r2SCAN ΔSCF on r2SCAN+rVV10 geometries predicts that a Si atom (in Cl5Si2; bonded to 3 Cl and Si) of the adsorbed product of the step N-H* + Si2Cl6 → N-Si(SiCl3)Cl2* + HCl (SiCl3 = trichlorosilyl) on NH2-terminated α-cristobalite SiO2(101) (4.9 NH2/nm²) (0.61 nm⁻² coverage) (remark: its lab check passed, but had no case like this; one of several forms of this termination; the surface is metastable, as it has a lower form; the product may have lower forms) has an EB(Si 2p3/2) (adsorbate-free surface E_vac = 0, calibrated to one experimental line) of 107.53 eV, a Si 2p3/2 CLS relative to the substrate component of 0.51 eV, a Si 2p3/2 core-level shift excluding final-state screening, relative to the same line of the substrate of 1.40 eV and a relaxation contribution to the Si 2p3/2 chemical shift with respect to the substrate peak of -0.89 eV.
LC-ωPBE-D3(BJ)/SMD//B3LYP-D4 predicts that the aqueous oxidation of the Si-B bond of SiH2(OH)-BH3⁻ (a cluster model of boron-doped silicon) by H2O2 with HCl (3 additional explicit water molecules, 1 M preassociated etchant, single-step oxidation) (remark: this method missed its lab check; another of the molecules may react from a side branch more easily; a lower path may exist) has an activation free energy at 25 °C (largest rise from the reactants or any earlier minimum, on or off the pathway) of 136.0 kJ mol⁻¹ and a lg(k/s⁻¹) per bond from Eyring theory at 25 °C and c(preassociated etchant) = 1 mol/L of -11.0.
optB88-vdW//rev-vdW-DF2 gives Si2Cl6 on the Si-terminated (10-12) surface of TaSi2 precovered with 15.7 F/nm² (surface cell area 1.53 nm²) (remark: the same calculation in rev-vdW-DF2 missed its lab check on clean surfaces; the surface itself rearranges; the layer rearranges into a lower form than its reference; the layer has a lower arrangement that the search missed; the search may have missed a lower arrangement of the layer; may include a further rebuilding of the surface) an Ead (negative = bound) of -0.62 eV and a coverage-induced change in adsorption energy from the clean surface (positive if weaker) of 0.05 eV.
r²SCAN predicts that an O atom (bonded to 3 In; 2.53 Å from the defect) at an O vacancy holding two H (charge 0; as two H on metals; the missing O was bonded to 1 In, 1 Ga and 2 Zn; nearest metals Ga at 1.6 Å, Zn at 1.9 Å, In at 2.5 Å, Zn at 2.7 Å and Zn at 3.4 Å) in amorphous oxide with a metal composition of In:Ga:Zn = 4:2:3 (remark: not checked against measurements; a learned potential made the glass; with the core hole its sign may differ) has an initial-state chemical shift of the O 1s binding energy from its mean in the defect-free film of -0.35 eV and an initial-state O 1s core-level binding energy shift relative to the same atom in the defect-free structure of -0.03 eV.
r²SCAN predicts that NH2 added to a Si dangling bond backed by two N and one O, near the interface between Si4O5N2 and the (001) face of Si (within non-crystalline Si4O5N2, 4.1 Å from interface no. 1) (remark: one site in one model; the passivant also bonds to other atoms; this method missed its lab check) has a N-H bond length, charge state 0 of 1.015 Å, an ωe of the N-H stretch, charge state 0 of 3501 cm^-1, an anharmonic nitrogen-hydrogen stretching wavenumber, charge 0 of 3353 cm^-1, a harmonic ν̃(N–D) for defect charge 0 of 2558 cm^-1 and a ν_anh(N-D), charge 0 of 2479 cm^-1.
r²SCAN predicts that a Si dangling bond (backed by two Si and one Ge, a centre of the Pb family) near the interface of SiO2 on strained Si0.5Ge0.5(001), lattice-matched in-plane to Si (0.9 Å into the Si0.5Ge0.5 from interface 1, total charge 0, reaction: Si-Cl + H2O → Si-OH + HCl) (remark: one path at one site in one model; not checked against measurements) has a ΔEIS relative to a lone neutral passivated DB and H2O gas of 0.08 eV, an E(TS) w.r.t. isolated passivated site (q = 0) + gas-phase H2O of 0.75 eV and a relative energy of the final state (zero = neutral passivated site alone + H2O gas) of 0.54 eV.
r2SCAN+rVV10 gives the band of the umbrella of CH3 bonded to three Ru (one mode per cell) at the reacting site before the step Me* → CH2* + H* (earlier: Me is adsorbed alone) on clean Ru(0001) surface (cell area 1.0 nm²) (remark: such values missed their lab check in r2SCAN+rVV10) a wave number (harmonic) of 1190 cm^-1 and a harmonic wavenumber after deuteration (H → D) of 894 cm^-1.
r²SCAN predicts that an O atom (bonded to 2 Ga and 1 Zn; 3.87 Å from the defect) at an O vacancy (charge +2; the missing O was bonded to 1 Ga and 2 Zn; nearest metals Zn at 1.8 Å, Ga at 1.9 Å, Zn at 2.2 Å, Ga at 3.1 Å and Zn at 3.4 Å) in amorphous ternary oxide containing gallium and zinc in a mole ratio of 1 to 2 (remark: such values missed their lab check; a learned potential made the glass; includes a lasting rearrangement of the glass) has a ¹⁷O quadrupole coupling constant (C_Q) of 4.42 MHz and an asymmetry parameter of the nuclear quadrupole interaction of 0.79.